Simulation summary

crystal	symmetry	system	method	remark	result
trigonal Si₅C₃	No. 156	neutral Si-on-C antisite (site 2 of 3), 32-atom cell	TASK	-	average DOS within approximately ±0.4 eV of the Fermi level 0.117 states/eV per atom
tetragonal HfZr₄N₅	No. 139	-	BLYP	-	average DOS within approximately ±0.4 eV of the Fermi level 0.343 states/eV per atom
cubic HfTiCr₄	No. 216	neutral Cr-on-Hf antisite, 24-atom cell	HSE12s	-	average DOS within approximately ±0.4 eV of the Fermi level 0.459 states/eV per atom
tetragonal Pd₉CuIn₂	No. 123	neutral Pd vacancy (site 4 of 4), 24-atom cell	HSE06 hybrid DFT	-	average DOS within approximately ±0.4 eV of the Fermi level 0.496 states/eV per atom
Mg4Ag3In	P4/mmm	Cd substituting for In, 1 in 4	DFT-LDA	doubtful	average DOS within approximately ±0.4 eV of the Fermi level 0.252 states/eV per atom
orthorhombic PdCu₂Se₄	No. 74	neutral Se-on-Pd antisite, 28-atom cell	DFT (PBEsol)	-	average DOS within approximately ±0.4 eV of the Fermi level 0.606 states/eV per atom
tetragonal Ta₂NbW₅	No. 115	Sc-for-Nb substitution, 1 in 4	HSE06 hybrid DFT	-	average DOS within approximately ±0.4 eV of the Fermi level 0.526 states/eV per atom
tetragonal Ta₅Mo₃	No. 123	neutral Mo-on-Ta antisite (site 3 of 3), 32-atom cell	DFT-LDA	-	average DOS within approximately ±0.4 eV of the Fermi level 0.868 states/eV per atom
monoclinic Nb₂WS₅Se	No. 8	neutral W vacancy, 36-atom cell	rev-vdW-DF2	-	average DOS within approximately ±0.4 eV of the Fermi level 0.570 states/eV per atom
tetragonal NbMoO₄	No. 119	-	DFT (PBEsol)	-	average DOS within approximately ±0.4 eV of the Fermi level 0.268 states/eV per atom
tetragonal VNi₆Si	No. 123	Pt-for-Ni substitution (next to 8 Ni and 4 Si), 4.17% Pt	TM	doubtful: the average over energy may be far from the value at the Fermi level itself, and can even change the other way	average DOS within approximately ±0.4 eV of the Fermi level 0.836 states/eV per atom
hexagonal HfZrNbN₃	No. 187	neutral N vacancy (next to 3 Nb and 3 Zr), 48-atom cell	HSE06 hybrid DFT	-	average DOS within approximately ±0.4 eV of the Fermi level 0.220 states/eV per atom
tetragonal FeRhSe₂	No. 115	Te-for-Se substitution, 12.5% Te	r2SCAN+D3(BJ)	-	average DOS within approximately ±0.4 eV of the Fermi level 0.790 states/eV per atom; spin polarisation near the Fermi level 12.90 %; largest local magnetic moment (spin contribution) 3.164 μ_B
rhombohedral Ti₄W₄C₅	No. 160	O-for-C substitution (site 2 of 3), 1 in 10	r2SCAN+D3(BJ)	-	average DOS within approximately ±0.4 eV of the Fermi level 0.474 states/eV per atom
tetragonal HfTiIr₄Zn₂	No. 123	neutral Ti-on-Ir antisite, 32-atom cell	HSE12s	-	average DOS within approximately ±0.4 eV of the Fermi level 0.147 states/eV per atom
tetragonal Nb₅Te₄	No. 87	Y-for-Nb substitution (7-fold site), 1 in 15	DFT (PBEsol)	-	average DOS within approximately ±0.4 eV of the Fermi level 0.604 states/eV per atom
tetragonal Ti₈Sn	No. 139	-	r2SCAN+SOC	-	average DOS within approximately ±0.4 eV of the Fermi level 1.191 states/eV per atom
trigonal CoPdSb₂	No. 164	-	HSE06 hybrid DFT	-	average DOS within approximately ±0.4 eV of the Fermi level 0.431 states/eV per atom
orthorhombic ZrTi₂VSi₈	No. 38	neutral Si vacancy (next to 4 Si, 2 Ti and 2 V), 36-atom cell	r2SCAN meta-GGA	-	average DOS within approximately ±0.4 eV of the Fermi level 0.301 states/eV per atom
orthorhombic CaAg₂TeSe₄	No. 74	-	DFT (PBEsol)	-	average DOS within approximately ±0.4 eV of the Fermi level 0.442 states/eV per atom; G_VRH 19.41 GPa; VRH Young's modulus 53.00 GPa; Poisson's ratio ν_H in the Hill approximation 0.365; speed of sound (longitudinal, polycrystalline) 3.791 km/s; shear sound speed (polycrystalline) 1.747 km/s
orthorhombic BaSrMg₂Ag₂	No. 42	-	vdW-DF3-opt2	-	average DOS within approximately ±0.4 eV of the Fermi level 0.659 states/eV per atom
TiV2Ge2	P4/mbm	-	r2SCAN meta-GGA	-	average DOS within approximately ±0.4 eV of the Fermi level 0.512 states/eV per atom
tetragonal TaNbW₂	No. 123	Ti-for-Nb substitution, 1 in 8	HSE06 hybrid DFT	-	average DOS within approximately ±0.4 eV of the Fermi level 0.710 states/eV per atom
trigonal PdTe₂	No. 164	-	MS-B86bl	-	average DOS within approximately ±0.4 eV of the Fermi level 0.483 states/eV per atom
orthorhombic La₄PtPd₃	No. 25	-	optB88-vdW	-	average DOS within approximately ±0.4 eV of the Fermi level 0.780 states/eV per atom
anti-ThCr2Si2-type La₂BiO₂	-	-	r2SCAN+SOC	-	average DOS within approximately ±0.4 eV of the Fermi level 0.176 states/eV per atom
tetragonal TaW₇	No. 115	-	r2SCAN+SOC	-	average DOS within approximately ±0.4 eV of the Fermi level 0.460 states/eV per atom
tetragonal Pd₃Sn	No. 139	neutral H interstitial, 32-atom cell	r2SCAN meta-GGA	-	average DOS within approximately ±0.4 eV of the Fermi level 0.354 states/eV per atom
tetragonal MgMnPd₁₄	No. 123	neutral Mn-on-Pd antisite (site 1 of 5), 32-atom cell	OFR2	-	average DOS within approximately ±0.4 eV of the Fermi level 1.073 states/eV per atom; spin polarisation near the Fermi level -2.34 %; M_tot per cell 16.27 μ_B; largest local magnetic moment (spin contribution) 4.053 μ_B
orthorhombic MnPt₂Zn₈	No. 71	-	DFT (PBEsol)	not the ground state	average DOS within approximately ±0.4 eV of the Fermi level 0.391 states/eV per atom; spin polarisation near the Fermi level -21.07 %; largest local magnetic moment (spin contribution) 2.936 μ_B
monoclinic Y₆IrRhO₁₄	No. 5	-	DFT (PBEsol)	-	average DOS within approximately ±0.4 eV of the Fermi level 0.581 states/eV per atom; ΔE_mix vs. C2221 Y₃IrO₇ and C2221 Y₃RhO₇ 2.405 meV atom⁻¹
AgCu3Al3	R3m	Sn substituting for Al (next to 3 Ag and 9 Al), 8.33% Sn	DFT (PBEsol)	-	average DOS within approximately ±0.4 eV of the Fermi level 0.307 states/eV per atom